We ran transition-state theory on rev-vdW-DF2//r2SCAN+rVV10 (no better than guessing on published processes) on the initial uptake of methylsilane with no inhibitor on bare Si(100), with buckled dimers (p(2×2)) versus dried amorphous SiO2, with strained, exposed Si and 1.4 free OH per nm² (precursor at 10 Pa) (remark: this method missed its lab check on sticking probabilities; first steps on ideal surfaces, not a film's selectivity; one patch of a glass that a learned potential made; the limits are for a further step that takes 1 s or no time; the slab has a lower form; this approach missed its lab check on selectivity; uptake on bare Si may be too low) and found that its lower limit of log10 of the uptake rate on bare Si over that on dried SiO2 (400 °C) is 2.1, its lower limit of log10 of the uptake rate on bare Si over that on dried SiO2 (500 °C) is 1.6, its lower limit of log10 of the uptake rate on bare Si over that on dried SiO2 (600 °C) is 0.2, its upper limit of log10 of the uptake rate on bare Si over that on dried SiO2 (400 °C) is 3.7, its upper limit of log10 of the uptake rate on bare Si over that on dried SiO2 (500 °C) is 4.6 and its upper limit of log10 of the uptake rate on bare Si over that on dried SiO2 (600 °C) is 6.0.